With PBEsol, we obtain for the band of the antisymmetric deformation of CH3 bonded to N (the lower in wavenumber of 2 such; one mode per cell) at the reacting site after the step Ti(NMe2)4 → Ti(NMe2)3* + NMe2* on (2×2)-O/Ru(0001), 0.25 ML in hcp hollow sites (1.0 nm² cell) (remark: not checked against measurements; the product may have lower forms) an IIR per cell (E ⊥ surface) of 0.0 km/mol.
With HSE06 on r2SCAN geometries, we obtain for a Zn atom (bonded to 4 O; 2.63 Å from the defect) at an O vacancy with one H 3.6 Å away (charge -1; as H on metal; the missing O was bonded to 2 In and 1 Ga; the metals nearest to the vacant site are Zn at 1.5 Å, In at 1.9 Å, Zn at 2.1 Å, Zn at 2.6 Å and Ga at 3.0 Å) in amorphous InGaZnO4 quenched at 270 K/ps (remark: such values missed their lab check; a learned potential made the glass; metals trap two of the electrons, and in HSE06 such forms are almost never as stable as charge +1; includes a lasting rearrangement of the glass) a ⁶⁷Zn quadrupolar coupling constant C_Q of 36.1 MHz.
Calculations on Sc on Zr's site next to a vacancy of O in monoclinic ZrO2 [P21/c] (charge 0, spin 1/2, on the O site with 3 Zr at a mean 2.09 Å, about C1 symmetry, nucleus: Zr with 6 O at 2.04 to 2.26 Å, with the most spin) with PBEsol on HSE06 geometries (remark: hardly checked against measurements for such a metal; the orbital term is left out, and may be large; the isotropic part lacks core polarization) yield a b(⁹¹Zr) (axial hf coupling, A∥ = a + 2b) of -14.5 MHz.
Calculations on NH3_ads + Cl_ads → NH2_ads + HCl_ads on the Al-terminated D023-ZrAl3(110) surface with r2SCAN+rVV10//rev-vdW-DF2 (remark: not checked against measurements) yield a ΔE of reaction with adsorbates at infinite separation of 1.05 eV.
With RPBE on rescaled r2SCAN geometries, we obtain for Cl trapped at a vacancy of Mo in Mo3Si [Pm-3n] (Cl next to 6 Mo and 3 Si, including the vacancy's formation, Cl taken from HCl with release of H2, removed Mo referred to the pure element) (remark: not checked against measurements) an E_sol (no ZPE) of 5.05 eV and a ΔE_sol (with r2SCAN ZPE correction) of 5.05 eV.
Calculations on the reaction Rh(acac)(cod)* → Rh(cyclo[CH2CH2CHCHCH2CHCHCH])(acac)* + H* on Rh(211) precovered with 5.6 Al per nm² (1.78 nm² cell, acac: acetylacetonate, cod: 1,5-cyclooctadiene) with r2SCAN+rVV10//rev-vdW-DF2 (remark: the same calculation in rev-vdW-DF2 missed its lab check on clean surfaces' barriers; the clean surface was searched harder than the layer; the slab's lower magnetic state isn't used; it binds differently on the clean surface) yield a change in transition-state energy from the clean surface, with both energies relative to the gas of 1.23 eV.
Calculations on the reaction O-InMe2* + MeNH2 → O-InMe(NHMe)* + CH4 (co-reactant's ligand exchange; following O-H* + InMe3 → O-InMe2* + CH4; the grafted In is bonded to one O and one OH of the surface) on α-cristobalite SiO2(101) with 4.9 single silanols per nm² (1.63 nm² cell) with r2SCAN+rVV10 (remark: not checked against measurements; includes a rearrangement of the surface) yield an energy of adsorption of the unreacted species (exothermic taken as negative) of -1.05 eV.
Calculations on N on Si's site near the interface of SiO2 on Si0.75Ge0.25(001) strained to Si (8.1 Å into the Si0.75Ge0.25 from interface 1) with TASK (remark: one site in one model; one charge is only metastable; the same calculation in HSE06 missed its lab check) yield a +1/0 trap level above the Si0.75Ge0.25 valence band edge of -0.24 eV.
Calculations on As-vacancy defect near the interface between HfO2 and GaAs(110) (3.1 Å into the GaAs from interface 1, the upper (110) face of GaAs against HfO2, at a site bonded to 4 Ga) with HSE06 (remark: one site in one model; one charge is only metastable; the defect moves or rebonds away from this site; this method missed its lab check) yield a vertical CTL from q = -1 to q = -2 with respect to the GaAs VBM of 1.62 eV, a structural relaxation energy after vertical charging, q = -1 to q = -2 of 0.26 eV, a vertical CTL from q = -2 to q = -1 with respect to the GaAs VBM of 1.11 eV, a structural relaxation energy after vertical charging, q = -2 to q = -1 of 0.26 eV and a ΔQ = (Σ mi ΔR_i²)^½ between charge states -1 and -2 of 3.3 amu^½ Å.
With r2SCAN ΔSCF, we obtain for P on S's site next to a vacancy of Mo in 2H-MoS2 [P63/mmc] (2H polytype, at the measured lattice, charge -3, atom: P with 3 S at 2.08 to 2.60 Å and 2 Mo at 2.47 Å, part of the defect) (remark: such values missed their lab check, which had only other elements; an unsure alignment) a P 2p binding energy minus that of phosphorus substituting for sulfur in charge state -1 of 0.66 eV and an initial-state contribution to the P 2p core-level shift relative to substitutional P on the S site in charge state -1 of 0.76 eV.
Calculations on the formation of SiH2Br* and H* from adsorbed SiH3Br on (010)-oriented ScSi with Sc/Si surface termination (Miller indices for c < a < b) with RPBE//rev-vdW-DF2 (remark: not checked against measurements; a bond is so stretched that an adsorbate may be little more than its pieces) yield a ΔE of reaction with adsorbates at infinite separation of -0.60 eV.
Calculations on the complex formed by a F atom occupying an O lattice site and a Ti atom occupying a Hf lattice site in HfZrO4 [Pc] (polar orthorhombic phase, Hf and Zr in alternate (001) planes, charge +2, spin 1/2, on the O site with 1 Hf and 2 Zr at a mean 2.11 Å, about C1 symmetry, nucleus: F with 2 Zr at 2.11 to 2.24 Å and 1 Ti at 2.44 Å, part of the defect, 2.75 Å from the atom with the most spin) with HSE06 (remark: in a test radical the isotropic part was over 25% off the all-electron value) yield a ¹⁹F principal hyperfine coupling constant (smallest in magnitude) of -6.98 MHz, a middle-magnitude ¹⁹F HFC tensor principal component of -10.7 MHz, a largest-magnitude principal value of the ¹⁹F hyperfine tensor of -11.9 MHz and a core-electron contribution A1c to the ¹⁹F Fermi contact term of 0.69 MHz.
Calculations on the aqueous cleavage of the Ge-Ge bond of Ge(GeH3)(OH)2-GeH3 (a cluster model of germanium) by HF2⁻ (2 further explicit waters, etchant at 1 mol/L, direct path with no adduct) with r2SCAN-D4/SMD//B3LYP-D4 (remark: this method missed its lab check) yield a relative Gibbs energy of the pre-reactive complex (25 °C, separated reactants as zero) of 13.1 kJ/mol, a free energy of TS1 (forming Ge-F, breaking Ge-Ge) relative to isolated reactants at 25 °C of 108.3 kJ/mol, a free energy at 25 °C of the bond-cleaved intermediate with a new group on the centre, relative to the isolated reactants of 97.9 kJ/mol, a G_rel of the 2nd TS (3 H transfers, T = 25 °C, zero at isolated reactants) of 102.2 kJ/mol and a G_rel of the product complex (25 °C, reference: infinitely separated reactants) of -6.7 kJ/mol.
With r2SCAN, we obtain for the complex formed by the N self-interstitial and the N self-interstitial in wurtzite AlN (charge +1, C1 symmetry, atom: the other of the defect's two N, with 2 N and 2 Al as neighbours) an on-site IFC along the stiffest principal axis (rest of the lattice fixed) of 61.2 eV/Å², a self-force constant along the middle principal axis with the rest of the lattice frozen of 37.1 eV/Å² and a self-force constant along the softest principal axis with the rest of the lattice frozen of 5.17 eV/Å².
Calculations on the complex formed by a Ca atom occupying a Hf lattice site and a Zr atom occupying a Hf lattice site in m-HfO2 (charge -1, spin 1/2, about C1 symmetry, nucleus: Hf with 7 O at 2.03 to 2.34 Å, 2.04 Å from the atom with the most spin) with DD-PBE0 on HSE06 geometries (remark: this charge is never the stable one; the isotropic part lacks core polarization) yield an isotropic hyperfine coupling constant of ¹⁷⁷Hf of -25.6 MHz and a ¹⁷⁷Hf dipolar HFC A_dip (A∥ = A_iso + 2A_dip) of -1.02 MHz.
With r2SCAN, we obtain for an O atom (bonded to 3 In and 1 Zn; 3.23 Å from the defect) at an O vacancy (charge 0; the missing O was bonded to 3 In; nearest metals In at 1.7 Å, In at 2.0 Å, In at 2.3 Å, Ga at 3.0 Å and Ga at 3.5 Å) in amorphous In-Ga-Zn oxide (In:Ga:Zn = 3:2:1) (remark: not checked against measurements; a learned potential made the glass; with the core hole its sign may differ) an O 1s binding energy shift without final-state effects, relative to the O average in the defect-free film of 0.32 eV and an initial-state oxygen 1s core-electron binding energy minus that of the same atom without the defect of 0.07 eV.